1. LiBi3S5 (space group C2/m): r2SCAN+rVV10 elastic shear modulus 23 GPa, Young's modulus E 60 GPa
2. RbTaCl6 (space group R-3): r2SCAN+rVV10 elastic shear modulus 9 GPa, Young's modulus E 24 GPa
3. Rb2CdSiTe4 (space group I-42m): r2SCAN+rVV10 elastic shear modulus 12 GPa, Young's modulus E 30 GPa
4. Sc4HfN4 (space group I4/m): r2SCAN elastic shear modulus 127 GPa, Young's modulus E 308 GPa
5. MgTi (space group P4/nmm): r2SCAN elastic shear modulus 31 GPa, Young's modulus E 80 GPa
6. Ag8Al7IrO16 (space group P-3m1): r2SCAN elastic shear modulus 58 GPa, Young's modulus E 155 GPa
7. La3NI3 (space group P2_1/m): r2SCAN+rVV10 elastic shear modulus 22 GPa, Young's modulus E 55 GPa
8. LuTiO3 perovskite: r2SCAN+U elastic shear modulus 75 GPa, Young's modulus E 199 GPa
9. Cd3BeSe4 (space group I-42m): r2SCAN elastic shear modulus 21 GPa, Young's modulus E 57 GPa
10. Ba9Zn4N (space group I4/m): r2SCAN+rVV10 elastic shear modulus 8 GPa, Young's modulus E 21 GPa
11. Zn2FeCr3O8 (space group R-3m): r2SCAN elastic shear modulus 74 GPa, Young's modulus E 197 GPa
12. AgZn2InO4 (space group I-42m): r2SCAN elastic shear modulus 19 GPa, Young's modulus E 53 GPa
13. Li2ZrI6 (space group P-31m): r2SCAN+rVV10 elastic shear modulus 9 GPa, Young's modulus E 23 GPa
14. UZrC2 (space group R-3m): PBEsol elastic shear modulus 116 GPa, Young's modulus E 296 GPa
15. SrLaCuSe3 (space group Pnma): r2SCAN elastic shear modulus 30 GPa, Young's modulus E 75 GPa
16. Cu2Mo3Se4 (space group P-1): r2SCAN elastic shear modulus 25 GPa, Young's modulus E 65 GPa
17. InBF4 (indium(I) tetrafluoroborate) (space group Pnma): r2SCAN elastic shear modulus 5 GPa, Young's modulus E 13 GPa
18. Cu2TiTe3 (space group C2/m): r2SCAN elastic shear modulus 27 GPa, Young's modulus E 69 GPa
19. Ca2Cd2Te3Se (space group C2): r2SCAN+rVV10 elastic shear modulus 6 GPa, Young's modulus E 16 GPa
20. CaAsP2 (space group P-1): r2SCAN elastic shear modulus 33 GPa, Young's modulus E 82 GPa
21. D022-TiGa3: PBEsol elastic shear modulus 84 GPa, Young's modulus E 202 GPa
22. Ca3Pd4P4 (space group Immm): r2SCAN elastic shear modulus 56 GPa, Young's modulus E 143 GPa
23. CrNiP (space group Pnma): r2SCAN elastic shear modulus 98 GPa, Young's modulus E 247 GPa
24. Gd2NiO4 (space group I4/mmm): r2SCAN+U+rVV10 elastic shear modulus 75 GPa, Young's modulus E 197 GPa